{"formula": "cubic BN (F-43m) with Ge on 3.12% of the N sites (2.7×10²¹ cm⁻³)", "case": "periodic array of neutral dopants, at the undoped r2SCAN lattice, site symmetry 3m, no spin-orbit coupling", "xc": "HSE06 on r2SCAN geometries", "remark": "not checked against measurements; another form is close in energy, and other methods may prefer it", "calculated average position of the spin-majority impurity-derived gap band with respect to the valence band top [eV]": 1.92, "calculated onset of the in-gap majority-spin impurity band (VBM set to zero) [eV]": 1.55, "calculated energy above Ev of the top of the majority-spin impurity band in the band gap [eV]": 2.26, "degree of filling of the spin-majority impurity band in the forbidden gap [%]": 100, "dopant (Ge) contribution to the spin-majority defect band in the gap [%]": 33, "fraction of the majority-spin in-gap impurity band localized on the nearest neighbors of Ge [%]": 28}
{"formula": "InGaZnO4 (R3m) with W on 6.25% of the Zn sites (7.7×10²⁰ cm⁻³)", "case": "crystal with Ga and Zn in separate layers, periodic array of neutral dopants, at the undoped r2SCAN lattice, site symmetry 3m, no spin-orbit coupling", "xc": "TASK on r2SCAN geometries", "remark": "not checked against measurements", "calculated average position of the spin-majority impurity-derived gap band with respect to the valence band top [eV]": 2.25, "calculated onset of the in-gap majority-spin impurity band (VBM set to zero) [eV]": 2.24, "calculated energy above Ev of the top of the majority-spin impurity band in the band gap [eV]": 2.25, "degree of filling of the spin-majority impurity band in the forbidden gap [%]": 100, "dopant (W) contribution to the spin-majority defect band in the gap [%]": 71, "fraction of the majority-spin in-gap impurity band localized on the nearest neighbors of W [%]": 18}
{"formula": "N-doped 2H-MoTe2 (P63/mmc) with 2.08% of Te sites substituted (5.4×10²⁰ cm⁻³)", "case": "non-SOC calculation, bulk layered phase, ordered array of charge-neutral dopants, undoped lattice constants from r2SCAN+rVV10", "xc": "r2SCAN on r2SCAN+rVV10 geometries", "remark": "not checked against measurements; its carriers are neither clearly free nor bound; the valence band edge is ill-defined", "calculated average position of the spin-majority impurity-derived gap band with respect to the valence band top [eV]": 0.12, "calculated onset of the in-gap majority-spin impurity band (VBM set to zero) [eV]": 0.03, "calculated energy above Ev of the top of the majority-spin impurity band in the band gap [eV]": 0.21, "degree of filling of the spin-majority impurity band in the forbidden gap [%]": 83, "dopant (N) contribution to the spin-majority defect band in the gap [%]": 7, "fraction of the majority-spin in-gap impurity band localized on the nearest neighbors of N [%]": 14}
{"formula": "AlAs (space group F-43m) doped with 6.8×10²⁰ cm⁻³ Ge occupying 3.12% of the Al sublattice", "case": "periodically repeated neutral dopants, lattice constants fixed at the undoped r2SCAN values, no SOC", "xc": "LAK on r2SCAN geometries", "remark": "not checked against measurements", "calculated average position of the spin-majority impurity-derived gap band with respect to the valence band top [eV]": 1.85, "calculated onset of the in-gap majority-spin impurity band (VBM set to zero) [eV]": 1.53, "calculated energy above Ev of the top of the majority-spin impurity band in the band gap [eV]": 1.94, "degree of filling of the spin-majority impurity band in the forbidden gap [%]": 98, "dopant (Ge) contribution to the spin-majority defect band in the gap [%]": 30, "fraction of the majority-spin in-gap impurity band localized on the nearest neighbors of Ge [%]": 44}
{"formula": "ZnTe (space group F-43m) doped with 5.6×10²⁰ cm⁻³ In occupying 3.12% of the Zn sublattice", "case": "ordered doping with neutral centers, lattice parameters constrained to undoped r2SCAN+rVV10 values, excluding spin-orbit coupling", "xc": "DFT-r2SCAN", "remark": "not checked against measurements; its carriers are neither clearly free nor bound", "calculated average position of the spin-majority impurity-derived gap band with respect to the valence band top [eV]": 1.77, "calculated onset of the in-gap majority-spin impurity band (VBM set to zero) [eV]": 1.44, "calculated energy above Ev of the top of the majority-spin impurity band in the band gap [eV]": 1.86, "degree of filling of the spin-majority impurity band in the forbidden gap [%]": 96, "dopant (In) contribution to the spin-majority defect band in the gap [%]": 35, "fraction of the majority-spin in-gap impurity band localized on the nearest neighbors of In [%]": 47}
{"formula": "F-doped 2H-WSe2 (P63/mmc) with 2.08% of Se sites substituted (6.7×10²⁰ cm⁻³)", "case": "no SOC, bulk layered, periodic neutral dopants at the undoped r2SCAN+rVV10 lattice constants, m site", "xc": "r2SCAN on r2SCAN+rVV10 geometries", "remark": "not checked against measurements; another form is close in energy, and other methods may prefer it", "calculated average position of the spin-majority impurity-derived gap band with respect to the valence band top [eV]": 0.37, "calculated onset of the in-gap majority-spin impurity band (VBM set to zero) [eV]": 0.32, "calculated energy above Ev of the top of the majority-spin impurity band in the band gap [eV]": 0.39, "degree of filling of the spin-majority impurity band in the forbidden gap [%]": 100, "dopant (F) contribution to the spin-majority defect band in the gap [%]": 6, "fraction of the majority-spin in-gap impurity band localized on the nearest neighbors of F [%]": 62}
{"formula": "AlSb (F-43m) with Ge on 3.12% of the Al sites (5.4×10²⁰ cm⁻³)", "case": "periodic array of neutral dopants, at the undoped r2SCAN+rVV10 lattice, no spin-orbit coupling", "xc": "HSE06 on r2SCAN geometries", "remark": "not checked against measurements", "calculated average position of the spin-majority impurity-derived gap band with respect to the valence band top [eV]": 1.15, "calculated onset of the in-gap majority-spin impurity band (VBM set to zero) [eV]": 0.77, "calculated energy above Ev of the top of the majority-spin impurity band in the band gap [eV]": 1.22, "degree of filling of the spin-majority impurity band in the forbidden gap [%]": 100, "dopant (Ge) contribution to the spin-majority defect band in the gap [%]": 21, "fraction of the majority-spin in-gap impurity band localized on the nearest neighbors of Ge [%]": 49}
{"formula": "AlN (P63mc) with Sn on 2.78% of the Al sites (1.3×10²¹ cm⁻³)", "case": "periodic array of neutral dopants, at the undoped r2SCAN lattice, no spin-orbit coupling", "xc": "LAK on r2SCAN geometries", "remark": "not checked against measurements", "calculated average position of the spin-majority impurity-derived gap band with respect to the valence band top [eV]": 3.79, "calculated onset of the in-gap majority-spin impurity band (VBM set to zero) [eV]": 3.62, "calculated energy above Ev of the top of the majority-spin impurity band in the band gap [eV]": 3.86, "degree of filling of the spin-majority impurity band in the forbidden gap [%]": 100, "dopant (Sn) contribution to the spin-majority defect band in the gap [%]": 32, "fraction of the majority-spin in-gap impurity band localized on the nearest neighbors of Sn [%]": 53}